| Formula | Symmetry | System | Functional | Remark | Result |
|---|---|---|---|---|---|
| Na2SeS | P63mc | - | mTASK | - | mean electron effective mass 0.62 m_e |
| intermetallic Ir5Al6 | Immm, no. 71 | - | SOGGA | doubtful: it includes the strain energy of another functional's geometry | formation energy -0.85 eV/atom |
| Pd6Ge2S | P-62m, no. 189 | (10-10) slab, 6.0 Å thin film | GGA-PBEsol | - | computed band gap 0.00 eV |
| AgF2H | R-3m | (11-20) surface, 9.2 Å film | r²SCAN | - | distance between the film's outermost nuclei 7.258 Å; shortest distance between two atoms 1.135 Å |